crystal & symmetry & system & method & tensile surface stress averaged over directions [N/m] \\
\hline
C$_{20}$H$_{26}$O$_{16}$Zn$_{2}$ & P$\bar{1}$ & (001)-oriented surface, top layer 2 H, then O & r²SCAN+rVV10 & 0.1 \\
L12 ScPd3 & Pm-3m & (110) surface, ending in half a plane of Pd over ScPd & r2SCAN & 1.1 \\
BaNiIn & C2/m & (20$\bar{1}$)-oriented surface, top layer Ba, then In & r2SCAN & 1.1 \\
Sr$_{2}$GdO$_{4}$ & Pbam & (010)-oriented surface, top layer O, then Sr & r2SCAN & -0.3 \\
Nb$_{6}$SbTe & Pm$\bar{3}$ & (100)-oriented surface, top layer half a layer of Nb$_{2}$Te, then Nb & r2SCAN & 1.2 \\
BaAgP & P6$_{3}$/mmc & (10$\bar{1}$1)-oriented surface, top layer half a layer of Ba, then Ag & r²SCAN+rVV10 & 0.2 \\
Y$_{2}$ScN$_{3}$ & P$\bar{3}$m1 & (10$\bar{1}$1)-oriented surface, top layer half a layer of Sc, then N & r2SCAN & 0.1 \\
Zr$_{3}$C & R$\bar{3}$m & (01$\bar{1}$2)-oriented surface, top layer Zr, then ZrC & r2SCAN & 1.7 \\
LuB$_{2}$C$_{2}$ & P4/mbm & (101)-oriented surface, top layer half a layer of Lu, then BC & r2SCAN & 1.8 \\
Li$_{3}$Sr$_{3}$Ni$_{4}$N$_{4}$ & Immm & (001)-oriented surface, top layer Sr, then LiNi$_{2}$N$_{2}$ & r2SCAN & 1.3 \\
ErPdSn & Pnma & (100)-oriented surface, top layer Er, then PdSn & r2SCAN & 0.5 \\